[PBE] Ga3Ni2 (space group P-3m1): average DOS within approximately ±0.2 eV of the Fermi level = 0.289 states/eV per atom, polarization-averaged intraband plasma energy = 5.292 eV, intraband plasma frequency ωp (E ∥ ab) = 5.684 eV, Drude plasma energy ħω_p along the c axis = 4.406 eV, (ρλ)_avg over directions = 13.39 10⁻¹⁶ Ω m², product of resistivity and electron mean free path in the ab plane = 11.78 10⁻¹⁶ Ω m²
[LDA] TiPtTe4 (titanium platinum telluride) (space group #10): average DOS within approximately ±0.2 eV of the Fermi level = 0.598 states/eV per atom
[r²SCAN] W2PtSe2Te4 (space group #156), on the lattice of Cr2PtSe2Te4 (remark: doubtful): average DOS within approximately ±0.2 eV of the Fermi level = 0.333 states/eV per atom
[PBE] SmAgGa3 intermetallic (space group #119), on the lattice of SmCuGa3: average DOS within approximately ±0.2 eV of the Fermi level = 1.751 states/eV per atom, DOS spin polarization near EF = 81.85 %, maximum spin magnetic moment on a single atom = 5.416 Bohr magnetons